Calculated properties

| formula | case | theory | remark | result |
|---|---|---|---|---|
| two-atom system of uncharged Os and Pt in free space | lowest electronic state found, unrestricted calculation | scalar-relativistic r²SCAN | - | net number of unpaired electrons at 1 Å 4; net number of unpaired electrons at 1.1 Å 2; net number of unpaired electrons at 1.2 Å 2; net number of unpaired electrons at 1.3 Å 0.00; net number of unpaired electrons at 1.4 Å 0.00; net number of unpaired electrons at 1.5 Å 0.00 |
| two-atom system of uncharged Zn and Ga in free space | lowest electronic state found, unrestricted calculation | scalar-relativistic ωB97M-V | unlike r2SCAN's | net number of unpaired electrons at 0.4 Å 1; net number of unpaired electrons at 1.4 Å 1 |
| two-atom system of uncharged Ni and Re in free space | lowest electronic state found, unrestricted calculation | scalar-relativistic PBE0 | unlike r2SCAN's | net number of unpaired electrons at 1.4 Å 3 |
| two-atom system of uncharged Sr and Cs in free space | lowest electronic state found, unrestricted calculation | scalar-relativistic ωB97M-V | unlike r2SCAN's | net number of unpaired electrons at 1.5 Å 1 |
| two-atom system of uncharged H and Cu in free space | lowest electronic state found, unrestricted calculation | scalar-relativistic r²SCAN | - | net number of unpaired electrons at 0.05 Å 0.00; net number of unpaired electrons at 0.07 Å 0.00; net number of unpaired electrons at 0.1 Å 0.00; net number of unpaired electrons at 0.125 Å 0.00; net number of unpaired electrons at 0.15 Å 0.00; net number of unpaired electrons at 0.2 Å 0.00 |
| two-atom system of uncharged Y and Cs in free space | lowest electronic state found, unrestricted calculation | scalar-relativistic ωB97M-V | unlike r2SCAN's | net number of unpaired electrons at 0.6 Å 2; net number of unpaired electrons at 1.3 Å 4; net number of unpaired electrons at 1.4 Å 2; net number of unpaired electrons at 1.5 Å 2; net number of unpaired electrons at 1.6 Å 2 |
| two-atom system of uncharged Y and Tc in free space | lowest electronic state found, unrestricted calculation | scalar-relativistic r²SCAN | - | net number of unpaired electrons at 1 Å 0.00; net number of unpaired electrons at 1.1 Å 0.00; net number of unpaired electrons at 1.2 Å 0.00; net number of unpaired electrons at 1.3 Å 0.00; net number of unpaired electrons at 1.4 Å 0.00; net number of unpaired electrons at 1.5 Å 0.00 |
| an isolated pair of neutral Te and Lu atoms | lowest electronic state found, spin-unrestricted | scalar-relativistic LDA | unlike r2SCAN's | net number of unpaired electrons at 1 Å 1; net number of unpaired electrons at 1.3 Å 1 |
| an isolated pair of neutral Cl and Ba atoms | lowest electronic state found, spin-unrestricted | scalar-relativistic r²SCAN | - | net number of unpaired electrons at 0.35 Å 1; net number of unpaired electrons at 0.4 Å 1; net number of unpaired electrons at 0.45 Å 1; net number of unpaired electrons at 0.5 Å 1; net number of unpaired electrons at 0.6 Å 1; net number of unpaired electrons at 0.7 Å 1 |
| an isolated pair of neutral Ne and Cr atoms | lowest electronic state found, spin-unrestricted | scalar-relativistic CCSD(T) | unlike r2SCAN's | net number of unpaired electrons at 1.6 Å 4 |
| two-atom system of uncharged F and Mn in free space | lowest electronic state found, unrestricted calculation | scalar-relativistic r²SCAN | - | net number of unpaired electrons at 1 Å 4; net number of unpaired electrons at 1.1 Å 4; net number of unpaired electrons at 1.2 Å 4; net number of unpaired electrons at 1.3 Å 4; net number of unpaired electrons at 1.4 Å 4; net number of unpaired electrons at 1.5 Å 6 |
| an isolated pair of neutral Cl and V atoms | lowest electronic state found, spin-unrestricted | scalar-relativistic CCSD(T) | unlike r2SCAN's | net number of unpaired electrons at 1.1 Å 4; net number of unpaired electrons at 1.2 Å 2; net number of unpaired electrons at 1.3 Å 2; net number of unpaired electrons at 1.4 Å 2 |